Formula, Symmetry, Theory, Result
high-temperature barium metagermanate, -, DFT-r2SCAN, fixed-lattice el-ph contribution to dE_g/dT at room temperature -1.44 meV/K; zero-point vibrational correction to the bandgap without lattice expansion -561 meV; constant-volume vibrational band-gap renormalisation at room temperature -843 meV
half-Heusler TiPtSn, F-43m, DFT-r2SCAN, thermal-expansion term (dE_g/dT)_TE at room temperature -0.02 meV/K; lattice expansion contribution to the zero-point renormalization of the band gap -3 meV; thermal expansion contribution to the band gap renormalization at room temperature (including zero-point expansion) -8 meV
MgCd3Te4, P-43m, DFT-r2SCAN, fixed-lattice el-ph contribution to dE_g/dT at room temperature -0.41 meV/K; zero-point vibrational correction to the bandgap without lattice expansion -48 meV; constant-volume vibrational band-gap renormalisation at room temperature -147 meV
Ca3MoO6, R-3, DFT-r2SCAN, temperature coefficient of the band gap at room temperature -0.78 meV/K; zero-point renormalisation (ZPR) of E_g -693 meV; E_g(300 K) − E_g(static lattice) -813 meV; temperature-induced bandgap shift from 0 K to 300 K -120 meV; average high-frequency dielectric constant ε_∞ 4.00
trirutile magnesium ditantalate, -, DFT-r2SCAN, thermal-expansion term (dE_g/dT)_TE at room temperature -0.05 meV/K; lattice expansion contribution to the zero-point renormalization of the band gap -22 meV; thermal expansion contribution to the band gap renormalization at room temperature (including zero-point expansion) -29 meV
post-perovskite calcium metastannate, -, DFT-r2SCAN, temperature coefficient of the band gap at room temperature -1.00 meV/K; zero-point renormalisation (ZPR) of E_g -566 meV; E_g(300 K) − E_g(static lattice) -725 meV; temperature-induced bandgap shift from 0 K to 300 K -159 meV; average high-frequency dielectric constant ε_∞ 3.90
copper zinc tin sulphide, Pmn21, DFT-r2SCAN, thermal-expansion term (dE_g/dT)_TE at room temperature -0.10 meV/K; lattice expansion contribution to the zero-point renormalization of the band gap -21 meV; thermal expansion contribution to the band gap renormalization at room temperature (including zero-point expansion) -39 meV
BaCa2MgSi2O8, P-3, DFT-r2SCAN, temperature coefficient of the band gap at room temperature -1.50 meV/K; zero-point renormalisation (ZPR) of E_g -764 meV; E_g(300 K) − E_g(static lattice) -1029 meV; temperature-induced bandgap shift from 0 K to 300 K -265 meV; average high-frequency dielectric constant ε_∞ 3.10